First-principles data

CaRbBr₂I (Pmma, #51), +1.2% uniaxial strain along [001] / DFT-PBE / cell volume per atom 41 Å³ per atom